{"formula": "amorphous oxide of Ga and Zn in the atomic ratio 1:5", "case": "12 non-hydroxyl O atoms (those within 4 Å of the defect) at interstitial H (charge +1; as a hydroxyl; nearest metals Zn at 2.3 Å, Zn at 2.3 Å, Zn at 2.4 Å, Zn at 2.6 Å and Zn at 2.9 Å)", "xc": "DFT (r2SCAN)", "remark": "not checked against measurements; a learned potential made the glass; without the cell's charged background, about 0.2 eV higher per unit of positive charge", "mean O 1s binding energy shift in the initial-state approximation, relative to the same atoms without the defect [eV]": 0.16}
{"formula": "amorphous 3:2:1 indium-gallium-zinc oxide", "case": "11 O atoms (those within 4 Å of the defect) at an O vacancy (charge 0; the missing O was bonded to 2 In and 2 Ga; nearest metals Ga at 1.7 Å, Ga at 1.8 Å, In at 2.0 Å, In at 2.4 Å and In at 3.5 Å)", "xc": "DFT (r2SCAN)", "remark": "not checked against measurements; a learned potential made the glass; includes a lasting rearrangement of the glass", "mean O 1s binding energy shift in the initial-state approximation, relative to the same atoms without the defect [eV]": 0.27}
{"formula": "all-amorphous Al2O3-on-InGaZnO4 stack", "case": "model's 4 O atoms bonded to two Al and one In in the amorphous Al2O3 in a stack", "xc": "PBEsol on HSE06 geometries", "remark": "atoms' shifts narrowly missed their lab check; one small model of the interface", "site-averaged O 1s XPS binding energy shift from the mean peak position inside the amorphous Al2O3 (initial-state approximation) [eV]": 0.03, "lower end of the range of initial-state O 1s binding energy shifts from the average line inside the amorphous Al2O3 [eV]": -0.35, "maximum O 1s binding-energy shift in the initial-state approximation, referenced to the mean in the amorphous Al2O3 interior [eV]": 0.23}
{"formula": "amorphous 5:1:6 indium-gallium-zinc oxide", "case": "15 O atoms (those within 4 Å of the defect) at an O vacancy with one H 2.5 Å away (charge -1; as H on metal; the missing O was bonded to 3 In; the metals nearest to the vacant site are In at 1.9 Å, In at 2.2 Å, In at 2.4 Å, In at 2.5 Å and Ga at 3.6 Å)", "xc": "DFT (r2SCAN)", "remark": "not checked against measurements; a learned potential made the glass; it may ionize in a larger cell; metals trap two of the electrons, and in HSE06 such forms are almost never as stable as charge +1; includes a lasting rearrangement of the glass; without the cell's charged background, about 0.2 eV higher per unit of positive charge", "mean O 1s binding energy shift in the initial-state approximation, relative to the same atoms without the defect [eV]": 0.02}
{"formula": "amorphous In-Ga-Zn oxide (In:Ga:Zn = 1:4:1)", "case": "11 O atoms (those within 4 Å of the defect) at interstitial H (charge -1; as H on metal; nearest metals Ga at 1.6 Å, Zn at 2.7 Å, Ga at 3.1 Å, Ga at 3.2 Å and Zn at 3.3 Å)", "xc": "DFT (r2SCAN)", "remark": "not checked against measurements; a learned potential made the glass; usually not the lowest form at this charge; without the cell's charged background, about 0.2 eV higher per unit of positive charge", "mean O 1s binding energy shift in the initial-state approximation, relative to the same atoms without the defect [eV]": -0.20}
{"formula": "amorphous oxide of In and Ga in the atomic ratio 1:1", "case": "14 O atoms (those within 4 Å of the defect) at an O vacancy (charge +2; the missing O was bonded to 3 In and 1 Ga; nearest metals In at 2.0 Å, In at 2.1 Å, Ga at 2.3 Å, In at 2.5 Å and Ga at 3.3 Å)", "xc": "DFT (r2SCAN)", "remark": "not checked against measurements; a learned potential made the glass; without the cell's charged background, about 0.2 eV higher per unit of positive charge", "mean O 1s binding energy shift in the initial-state approximation, relative to the same atoms without the defect [eV]": 0.27}
{"formula": "amorphous oxide of In and Zn in the atomic ratio 1:2", "case": "14 non-hydroxyl O atoms (those within 4 Å of the defect) at an O vacancy holding two H (charge +2; as one H on metal and a hydroxyl; the missing O was bonded to 2 In and 1 Zn; nearest metals Zn at 1.9 Å, In at 2.0 Å, In at 2.0 Å, In at 3.2 Å and Zn at 3.9 Å)", "xc": "DFT (r2SCAN)", "remark": "not checked against measurements; a learned potential made the glass; without the cell's charged background, about 0.2 eV higher per unit of positive charge", "mean O 1s binding energy shift in the initial-state approximation, relative to the same atoms without the defect [eV]": 0.12}
{"formula": "amorphous 2:1:2 indium-gallium-zinc oxide", "case": "16 O atoms (those within 4 Å of the defect) at an O vacancy holding two H (charge 0; as two H on metals; the missing O was bonded to 3 In and 1 Zn; nearest metals In at 2.0 Å, Zn at 2.1 Å, In at 2.2 Å, In at 2.3 Å and Zn at 3.6 Å)", "xc": "DFT (r2SCAN)", "remark": "not checked against measurements; a learned potential made the glass", "mean O 1s binding energy shift in the initial-state approximation, relative to the same atoms without the defect [eV]": -0.06}
{"formula": "amorphous 10:1:1 indium-gallium-zinc oxide", "case": "19 O atoms (those within 4 Å of the defect) at an O vacancy with one H 3.1 Å away (charge -1; as H on metal; the missing O was bonded to 4 In; the metals nearest to the vacant site are In at 1.7 Å, In at 1.9 Å, In at 2.2 Å, In at 3.1 Å and In at 3.7 Å)", "xc": "DFT (r2SCAN)", "remark": "not checked against measurements; a learned potential made the glass; it may ionize in a larger cell; metals trap two of the electrons, and in HSE06 such forms are almost never as stable as charge +1; without the cell's charged background, about 0.2 eV higher per unit of positive charge", "mean O 1s binding energy shift in the initial-state approximation, relative to the same atoms without the defect [eV]": -0.05}
{"formula": "amorphous oxide of Ga and Zn in the atomic ratio 2:1", "case": "12 O atoms (those within 4 Å of the defect) at an O vacancy (charge 0; the missing O was bonded to 2 Ga and 1 Zn; nearest metals Ga at 1.4 Å, Ga at 1.6 Å, Zn at 2.4 Å, Ga at 3.1 Å and Ga at 3.3 Å)", "xc": "DFT (r2SCAN)", "remark": "not checked against measurements; a learned potential made the glass", "mean O 1s binding energy shift in the initial-state approximation, relative to the same atoms without the defect [eV]": -0.18}
{"formula": "amorphous In-Ga-Zn oxide (In:Ga:Zn = 2:3:1)", "case": "102 O atoms, defect-free, quenched sample 3", "xc": "DFT (r2SCAN)", "remark": "not checked against measurements; a learned potential made the glass", "initial-state O 1s core-electron binding energy (CEBE) relative to the mean of all O atoms, averaged across the 4 with bonds to 3 In and 1 Zn [eV]": -0.09, "initial-state O 1s core-electron binding energy (CEBE) relative to the mean of all O atoms, averaged across the 23 with bonds to 1 In and 2 Ga [eV]": -0.06, "avg. O 1s ΔBE vs. overall mean (initial state, 3 sites bonded to 1 In + 2 Ga + 1 Zn) [eV]": 0.62, "initial-state O 1s core-electron binding energy (CEBE) relative to the mean of all O atoms, averaged across the 4 with bonds to 1 In and 3 Ga [eV]": 0.37, "avg. O 1s ΔBE vs. overall mean (initial state, 9 sites bonded to 1 In + 1 Ga + 1 Zn) [eV]": -0.20, "avg. O 1s ΔBE vs. overall mean (initial state, 4 sites bonded to 1 In + 1 Ga + 2 Zn) [eV]": 0.17}
{"formula": "amorphous oxide of Ga and Zn in the atomic ratio 5:1", "case": "22 O atoms (those within 4 Å of the defect) at an O vacancy with one H 3.9 Å away (charge +1; as H on metal; the missing O was bonded to 3 Ga; the metals nearest to the vacant site are Ga at 1.8 Å, Ga at 2.1 Å, Ga at 2.4 Å, Ga at 2.9 Å and Ga at 3.2 Å)", "xc": "DFT (r2SCAN)", "remark": "not checked against measurements; a learned potential made the glass; without the cell's charged background, about 0.2 eV higher per unit of positive charge", "mean O 1s binding energy shift in the initial-state approximation, relative to the same atoms without the defect [eV]": 0.18}
{"formula": "amorphous 4:1:1 indium-gallium-zinc oxide", "case": "20 O atoms (those within 4 Å of the defect) at an O vacancy with one H 3.6 Å away (charge -1; as H on metal; the missing O was bonded to 2 In, 1 Ga and 1 Zn; the metals nearest to the vacant site are Zn at 1.8 Å, In at 1.8 Å, Zn at 2.5 Å, In at 2.7 Å and In at 3.5 Å)", "xc": "DFT (r2SCAN)", "remark": "not checked against measurements; a learned potential made the glass; it may ionize in a larger cell; metals trap two of the electrons, and in HSE06 such forms are almost never as stable as charge +1; without the cell's charged background, about 0.2 eV higher per unit of positive charge", "mean O 1s binding energy shift in the initial-state approximation, relative to the same atoms without the defect [eV]": -0.02}
{"formula": "amorphous oxide of In and Zn in the atomic ratio 5:1", "case": "13 O atoms (those within 4 Å of the defect) at an O vacancy (charge +2; the missing O was bonded to 3 In; nearest metals In at 2.1 Å, In at 2.1 Å, In at 2.7 Å, Zn at 3.0 Å and In at 3.8 Å)", "xc": "DFT (r2SCAN)", "remark": "not checked against measurements; a learned potential made the glass; without the cell's charged background, about 0.2 eV higher per unit of positive charge", "mean O 1s binding energy shift in the initial-state approximation, relative to the same atoms without the defect [eV]": 0.17}
{"formula": "amorphous oxide of In and Zn in the atomic ratio 1:1", "case": "11 non-hydroxyl O atoms (those within 4 Å of the defect) at interstitial H (charge +1; as a hydroxyl; nearest metals Zn at 2.5 Å, Zn at 2.6 Å, Zn at 2.6 Å, In at 2.6 Å and In at 2.8 Å)", "xc": "DFT (r2SCAN)", "remark": "not checked against measurements; a learned potential made the glass; without the cell's charged background, about 0.2 eV higher per unit of positive charge", "mean O 1s binding energy shift in the initial-state approximation, relative to the same atoms without the defect [eV]": 0.06}
{"formula": "amorphous oxide of Ga and Zn in the atomic ratio 1:1", "case": "12 non-hydroxyl O atoms (those within 4 Å of the defect) at interstitial H (charge +1; as a hydroxyl; nearest metals Zn at 2.3 Å, Ga at 2.3 Å, Zn at 2.4 Å, Ga at 2.6 Å and Ga at 2.6 Å)", "xc": "DFT (r2SCAN)", "remark": "not checked against measurements; a learned potential made the glass; without the cell's charged background, about 0.2 eV higher per unit of positive charge", "mean O 1s binding energy shift in the initial-state approximation, relative to the same atoms without the defect [eV]": 0.12}